Calculated properties

We ran r²SCAN on double perovskite La2NiIrO6 and found that its calculated band gap in the semiconducting spin channel is 2.58 eV.

When monoclinic Ag2IrF8 (C2/m, no. 12) is calculated with r2SCAN+rVV10, the calculated band gap in the semiconducting spin channel is 3.21 eV.